crystal  symmetry  system  theory  result
hexagonal Cr5AlC4  No. 194  double counting: fixed, bands: r2scan, kelvin: 600  r²SCAN+DMFT at 600 K with a fixed double counting, paramagnetic  paramagnet's gap by DMFT 0.0 eV; paramagnet's largest lasting local moment along one axis by DMFT 0.74 μB; largest instantaneous local moment along one axis by DMFT 2.05 μB
alpha-Co3Sn2  -  double counting: fixed, bands: r2scan, kelvin: 600  r²SCAN+DMFT at 600 K with a fixed double counting, paramagnetic  paramagnet's gap by DMFT 0.0 eV; paramagnet's largest lasting local moment along one axis by DMFT 0.44 μB; largest instantaneous local moment along one axis by DMFT 1.46 μB
hexagonal Ti3Cr3SnGeSi  No. 174  double counting: fixed, bands: pbesol, kelvin: 600  PBEsol+DMFT at 600 K with a fixed double counting, paramagnetic  paramagnet's gap by DMFT 0.0 eV; mass enhancement by DMFT 2.53; electronic heat capacity coefficient γ by DMFT, per formula unit 94.6 mJ/(mol K²); lasting local moment by DMFT 1.59 μB; instantaneous local moment by DMFT 2.56 μB
monoclinic FeCoSi  No. 12  double counting: fixed, bands: pbesol, kelvin: 600  PBEsol+DMFT at 600 K with a fixed double counting, paramagnetic  paramagnet's gap by DMFT 0.0 eV; paramagnet's largest lasting local moment along one axis by DMFT 2.37 μB; largest instantaneous local moment along one axis by DMFT 2.61 μB